First-principles data

rock salt RbBr, (110) face, thickness t = 4.8 Å; PBE+D3; calculated band gap 4.07 eV; vs experiment: bulk RbBr (rocksalt, Fm-3m): band gap 7.4 eV
NiCoTiSi6 (space group #107), (100) face, thickness t = 5.4 Å; LDA; surface energy 1.79 J/m2
rutile-type WO2; r2SCAN; density of states within about 0.2 eV of the Fermi level 0.281 states/eV per atom
InAl3Ti12N4 (space group #229); PBE; volume 14.3 Å³/atom
GeSc2Se2Te2 (space group #44), (010) face, thickness t = 8.5 Å; PBEsol; surface energy 0.36 J/m2
AlAuFeMn (space group #216), neutral Mn vacancy, vs. pure elements, 32 atoms/cell; SevenNet-0 (machine-learned potential); defect formation energy 0.03 eV
BiNbLi2O6 (space group #148), Sn replacing Bi, 1 in every 4 substituted; RPBE (remark: doubtful: the moment doesn't fit the electron count, so bands are partly filled on this k-mesh); net spin moment of the cell 0.862 μB; largest spin moment on one atom 0.065 μB
GeSiCSn (space group R3m), (11-20) surface, 5.6 Å film; PBE; surface energy 1.10 J/m2